First-principles data

Compound; Symmetry; System; Theory; Remark; Result
alpha-quartz SiO2; -; Sn on the Si site adjacent to Al on the Si site, net spin 2 μB at charge +1 and 1 μB at charge 0, in a metastable form at charge 0; HISS; -; "offset ΔQ of the potential energy curve minima for charge states +1 and 0 3.41 amu^½ Å; max. atomic displacement, +1/0 0.22 Å"
pristine AlAs(110); -; reaction P2(g) → P2* (adsorption of a growth species), 1.36 nm² cell; HSE06-D3(BJ)//r²SCAN+rVV10; its k-points omit Γ, so the gap may be too wide; "calculated HOMO–LUMO gap of the slab, surface states included, before adsorption 2.20 eV; highest occupied level of the slab before adsorption, relative to vacuum -6.00 eV; lowest unoccupied level of the slab before adsorption, relative to vacuum -3.80 eV; calculated Eg,slab after molecular adsorption 1.99 eV; vacuum-aligned HOMO energy of the slab with the molecule adsorbed -5.89 eV; lowest unoccupied state of the adsorbate-covered slab, relative to E_vac -3.90 eV"
h-BN; -; Mg on the B site adjacent to a B-on-N antisite, at the measured lattice, charge +2, spin 1/2, about Cs symmetry, nucleus: Mg with 3 N at 2.15 to 2.18 Å and 1 B at 2.28 Å, part of the defect, 2.28 Å from the atom with the most spin; HSE; the isotropic part lacks core polarization; "magnesium-25 hyperfine interaction along the principal axis of weakest coupling -23.9 MHz; ²⁵Mg HFC principal component Aii (middle in magnitude) -24.7 MHz; ²⁵Mg principal hyperfine coupling constant of largest magnitude -26.0 MHz"
Al(CH3)3* → Al(CH3)2* + CH3* on Cp-precovered (3.0 nm⁻²) Al/Sc-terminated Al3Sc(111); -; 2.03 nm² cell; harmonic transition-state theory on RPBE//rev-vdW-DF2; "the surface itself rearranges; may include a further rebuilding of the surface; the reactant is unbound in this method, so this means little"; "log10 of the forward rate coefficient in s⁻¹ at 200 °C -6.0; log10 of the forward rate coefficient in s⁻¹ at 300 °C -3.2; log10 of the forward rate coefficient in s⁻¹ at 400 °C -1.3"
4H-SiC(0001):OH, with a 1:1 ratio of OH to top-layer Si atoms; -; ordered monolayer of the aminosilane C15H33NSi (O-H* + R-SiMe2(NMe2) → O-SiMe2R* + HNMe2, R = undec-10-enyl), 2.04 molecules per nm², 1 per cell; optB88-vdW on rev-vdW-DF2 geometries; "this kind of calculation missed its lab check; on the hexagonally stacked one of this polytype's two terraces; such changes were mostly too negative; the uncoated slab has two close forms, which differ in work function; the reference surface relaxed to a lower form"; WF shift vs. uncoated substrate (flat-band vacuum-level step) -0.31 eV
amorphous In-Zn oxide (In:Zn = 1:5); -; "O atom (neighbours Zn at 1.94 Å (which has 4 O), Zn at 1.98 Å (4 O), Zn at 2.02 Å (3 O), Zn at 2.07 Å (4 O); 2.95 Å from the defect) at an O vacancy holding one H (charge +1; as H on metal; the missing O was bonded to 1 In and 3 Zn; nearest metals Zn at 2.0 Å, Zn at 2.2 Å, In at 2.6 Å, Zn at 2.7 Å and Zn at 3.2 Å)"; LAK ΔSCF on r²SCAN geometries; "not checked against measurements; a learned potential made the glass; without the cell's charged background, about 0.2 eV higher per unit of positive charge"; O 1s core-level binding energy shift relative to the O average in the defect-free film -0.04 eV
O vacancy with added NH near the a-Al2O3/a-InGaZnO4 interface; -; 6.4 Å into the amorphous InGaZnO4 from interface 1; HSE; "one site in one model; a metastable level; the passivant doesn't stay bonded at the defect; the defect moves or rebonds away from this site; includes a wider rearrangement of the stack; an unsure charge correction; its depth differs with its charge; this method missed its lab check"; E(+6/+5) − EV, with EV of amorphous InGaZnO4 1.16 eV
cubic NiAl; Pm-3m, No. 221; random substitution of nickel by copper, 25.0 per 100 lattice sites, or 50% of the Ni sites; GGA-PBEsol; -; "d_min(Cu–Cu) 2.81 Å; smallest separation between any copper atom and its nearest nickel neighbour 2.81 Å; smallest separation between any copper atom and its nearest aluminum neighbour 2.47 Å; d_min(Ni–Ni) 2.86 Å; smallest separation between any nickel atom and its nearest aluminum neighbour 2.43 Å; d_min(Al–Al) 2.73 Å"
near-interface oxygen interstitial in a-Al2O3/bixbyite-In2O3(001); -; 0.4 Å into the amorphous Al2O3 from interface 2, bonded to 2 Al + 1 In at charge +2, bonded to 4 Al at charge -2; HSE; "one site in one model; a metastable level; the defect moves or rebonds away from this site; its depth differs with its charge; this method missed its lab check; includes rebonding"; total mass-weighted displacement, 0/-1 18.1 amu^½ Å
(11-20)-oriented GaN surface, otherwise free of adsorbates; -; "reaction H2O(g) + Cl* → OH* + HCl(g) (exchange with a surface group; the molecule's H atom bonds to the surface group's Cl atom, and the rest of the molecule stays on the surface) at a surface Ga atom, a neighbouring N bears H, 1.14 nm² cell"; r²SCAN+rVV10; "not checked against measurements; no saddle was found; the barrier may be largely the molecule's release from another site"; intrinsic activation energy (adsorbed state to transition state) 2.35 eV
a free-standing (100) film of 6 cation layers cut from β (C2/m) Ga2O3; -; indexed on a 12.2 × 3.0 × 5.8 Å cell, 2×1 cell, bare, doped with 1 In for Ga per 35 Å² cell, dopants in the outermost cation layer; one-shot HSE06 on r²SCAN+rVV10 orbitals and geometries; "not checked against measurements; the k-mesh can miss a band edge"; "ionization energy (IE) on the side nearer the dopant atoms 7.67 eV; ionization potential on the side away from the dopants 7.94 eV; electron affinity of the surface near the dopants 3.87 eV; surface electron affinity on the side of the slab furthest from the dopant atoms 4.14 eV; calculated VBM–CBM gap (counting any surface states) 3.80 eV"
trigonal Ta2C; P-3m1, No. 164; one Cl atom captured by the Ta monovacancy, Cl next to 3 Ta and 3 C, including the vacancy's formation, Cl taken from HCl with release of H2, removed Ta referred to the pure element; PBEsol on rescaled r²SCAN geometries; not checked against measurements; "energy of solution ΔE_sol (ZPE not included) 4.71 eV; solution energy with zero-point vibrational energy (ZPVE) evaluated at the r2SCAN level 4.72 eV"
MFM capacitor at V = 0 (film: Pca21 HfO2 (001), both electrodes: HfN (111) with N termination); -; 8 cation planes thick, rock-salt HfN strained to fit the film, abrupt single-domain model, polarization counted from cubic fluorite; PBEsol with a finer k-mesh on r²SCAN+rVV10 geometries; "the same calculation in HSE06 missed its lab check; the electrode is strained by up to 5.8%; an electrode reconstructed"; "φBn at the interface where P points from the electrode into the film 2.10 eV; electron barrier height for polarization directed toward the interface 2.39 eV; depth of the valence-band maximum below the electrode Fermi level (P away from the interface) 2.35 eV; depth of the valence-band maximum below the electrode Fermi level (P toward the interface) 2.06 eV"
monoclinic Ga2O3; -; Mg on the Ga site adjacent to Ge on the Ga site, in its lowest form at each charge; HSE; not checked against measurements; "V_rel (q = +1, EF = VBM) 3.4 Å3; relaxation volume of the defect with charge +1, electron chemical potential at the CBM 10.9 Å3"
W interstitial in a-Ta2N; -; relaxed from the largest voids, mean over sites; RPBE on r²SCAN geometries; "not checked against measurements; a learned potential made the glass; the glass settled further at some sites; an estimate, as the glass settled further at some sites"; solution energy referenced to bulk W 0.72 eV
Ga-Zn-O in the amorphous phase (Ga:Zn at. ratio 1:1); -; "Zn atom (bonded to 4 O; 2.44 Å from the defect) at interstitial H (charge -1; as a hydroxyl; nearest metals Zn at 2.4 Å, Zn at 2.4 Å, Zn at 2.5 Å, Zn at 2.6 Å and Ga at 2.7 Å)"; LAK on r²SCAN geometries; "such values missed their lab check; a learned potential made the glass; metals trap two of the electrons; includes a lasting rearrangement of the glass"; ⁶⁷Zn quadrupole coupling C_Q (eQV_zz/h) -17.0 MHz
amorphous In-Ga-Zn oxide (In:Ga:Zn = 3:1:2); -; "O atom (bonded to 1 In, 1 Ga and 2 Zn; to 1 In, 1 Ga and 1 Zn without the defect; 3.52 Å from the defect) at an O vacancy (charge 0; the missing O was bonded to 4 In; nearest metals In at 2.0 Å, In at 2.1 Å, In at 2.2 Å, In at 2.6 Å and Ga at 3.5 Å)"; HSE06 on r²SCAN geometries; "such values missed their lab check; a learned potential made the glass; includes a lasting rearrangement of the glass"; C_Q(¹⁷O) 2.69 MHz
monoclinic ZrO2; -; Co on the Zr site, charge +1, spin 2, about C1 symmetry, nucleus: Co with 6 O at 1.73 to 2.19 Å, part of the defect and with the most spin; PBEsol on HSE06 geometries; "a lower, rearranged state exists; the ground state is unsure; another electronic state than HSE06's"; net spin within the atom's Voronoi cell 2.246 electrons
the reaction Co(tmeda)* → Co(CH3N(CH2)CH2CH2N(CH3)CH3)* + H* on Co/Si-terminated CoSi2(110); -; tmeda: tetramethylethylenediamine; optB88-vdW//rev-vdW-DF2; this method puts whole depositions too far uphill; ΔE of reaction with adsorbates at infinite separation 0.06 eV
Ta; P42/mnm; dissolved Li; PBEsol on r²SCAN geometries; the same calculation in r2SCAN missed its lab check; activation energy for interstitial diffusion at equilibrium, referenced to the most stable site 2.29 eV
c-In2O3; -; H interstitial adjacent to C on the O site, net spin 1 μB at charge 0 and 0 μB at charge -1; HSE; one charge is never the lowest (negative U); "offset ΔQ of the potential energy curve minima for charge states 0 and -1 3.05 amu^½ Å; max. atomic displacement, 0/-1 0.51 Å"
B4 ZnO; -; Na on the Zn site adjacent to Ag on the Zn site, in its lowest form at each charge; r²SCAN; "the pair may not be bound; not checked against measurements"; "lowest principal value of the force dipole tensor at defect charge q = -2, Fermi level at the top of the valence band (positive when it dilates the crystal) 9.0 eV; middle eigenvalue of the elastic dipole tensor, charge state -2, EF at the valence band maximum (positive for lattice expansion) 10.2 eV; elastic dipole tensor, max. principal value (q = -2, EF at VBM, > 0 for expansion) 10.7 eV"
Cl_O-doped MgZnO2 (Pmc21) at 3.12% site fraction, 1.3×10²¹ Cl/cm³; -; ordered alloy, periodic array of neutral dopants, site beside 2 Mg and 2 Zn, at the undoped r2SCAN lattice, site symmetry m, no spin-orbit coupling; HSE06 on r²SCAN geometries; "this method missed its lab check; another form is close in energy, and other methods may prefer it"; "electron optical effective mass along a from the rigid bands of the pristine host at equal carrier density 0.480 mₑ; electron optical effective mass along b from the rigid bands of the pristine host at equal carrier density 0.496 mₑ; conductivity effective mass along c (pristine host, rigid-band model, same electron density) 0.488 mₑ"
amorphous In-Ga-Zn oxide (In:Ga:Zn = 1:4:1); -; "O atom (bonded to 1 In and 2 Ga; 3.31 Å from the defect) at an O vacancy holding one H (charge +1; as H on metal; the missing O was bonded to 3 Ga; nearest metals Ga at 1.8 Å, Ga at 2.0 Å, Ga at 2.5 Å, Ga at 3.4 Å and In at 3.6 Å)"; LAK on r²SCAN geometries; "such values missed their lab check; a learned potential made the glass"; C_Q(¹⁷O) 5.30 MHz
gaseous NiMe2(cod); -; name: (1,5-cyclooctadiene)dimethylnickel; r²SCAN-D4//ωB97X-D3(BJ); not checked against measurements; "AIE (cation rearranges) 5.66 eV; vertical detachment energy (VDE) of the anion 1.79 eV"
amorphous InGaZnO4; -; "In atom (neighbours O at 2.07, 2.10, 2.17, 2.17 and 2.18 Å; nearest metal Ga at 3.02 Å; 4.96 Å from the defect) at an O vacancy holding one H (charge 0; as H on metal; the missing O was bonded to 3 In and 1 Zn; nearest metals Zn at 1.8 Å, In at 2.2 Å, In at 2.4 Å, In at 2.4 Å and Ga at 3.7 Å)"; r²SCAN; "not checked against measurements; a learned potential made the glass; it may ionize in a larger cell; this method's Ga and In couplings were 30 to 70% too small in two measured radicals; the isotropic part lacks core polarization; this form is never the stable one in HSE06"; "A_iso(¹¹⁵In) 103 MHz; smallest-magnitude principal value of the ¹¹⁵In hyperfine tensor 100 MHz; A_mid(¹¹⁵In) (hyperfine principal value of intermediate magnitude) 100 MHz; largest-magnitude principal value of the ¹¹⁵In hyperfine tensor 110 MHz"
Mo on the Ni site at the (101) twin boundary in MnP-type NiSi; -; one solute atom per 1.01 nm²; r²SCAN; "not checked against measurements; the fracture surfaces are metastable"; "Rice-Wang strengthening energy per solute atom (positive = strengthening, negative = embrittling), solute left at its as-cleaved site -0.77 eV; change in work of separation per unit area (solute left in its as-cleaved position) -0.12 J/m2; free-surface segregation energy ΔE_seg^FS in NiSi, relative to the solute on a substitutional bulk site, with the solute where cleavage leaves it (negative = segregation favored) -1.00 eV"
Ga-Zn-O in the amorphous phase (Ga:Zn at. ratio 2:1); -; "Zn atom (bonded to 4 O; 3.41 Å from the defect) at an O vacancy (charge +2; the missing O was bonded to 2 Ga and 1 Zn; nearest metals Zn at 2.2 Å, Ga at 2.9 Å, Ga at 3.4 Å, Ga at 3.4 Å and Zn at 3.4 Å)"; r²SCAN; "such values missed their lab check; a learned potential made the glass; includes a lasting rearrangement of the glass"; "⁶⁷Zn quadrupole coupling C_Q (eQV_zz/h) 22.3 MHz; asymmetry ηQ of the quadrupole coupling tensor 0.28"
incoming H atom adsorbed on Ru(10-15) with 23.6 B per nm² already on the surface; -; 1.35 nm² cell; RPBE//rev-vdW-DF2; "the same calculation in rev-vdW-DF2 missed its lab check on clean surfaces; the search may have missed a lower arrangement of the layer"; "ΔEf (vs. H2(g)) -0.68 eV; ΔΔE_ads vs. clean surface (positive = weaker binding) -0.15 eV"
initially bare InP(110), after adsorbing 8.2 O per nm²; -; reaction H2O(g) → O(surface) + H2(g), 1.47 nm² cell; RPBE//r²SCAN+rVV10; "r2SCAN+rVV10 missed its lab check on metals; a rebuilt layer, which a real surface needn't reach"; mean energy of reaction for building up this coverage from zero -0.29 eV
regular Si–O bond near the interface in a HfO2/SiO2/Si(110) stack; -; 1.0 Å into the amorphous SiO2 from interface 1, the upper (110) face of Si against SiO2, total charge 0, reaction: among the atoms of Si-O + HF, a step that breaks O-H and F-H and forms O-H, Si-F, O-Hf and Si-F; r²SCAN; "one path at one site in one model; a more direct path may be much lower; not checked against measurements"; energy at the top of the minimum-energy path relative to the unreacted neutral site and isolated HF 0.78 eV
cubic Cu; Fm-3m, No. 225; random substitution of copper by silver, 5.8 per 100 lattice sites; GGA-PBEsol; -; "density ρ 9.42 g/cm3; volume change relative to the perfect crystal with the same number of lattice sites (uncertainty at least 0.5 percentage points) 3.4 %"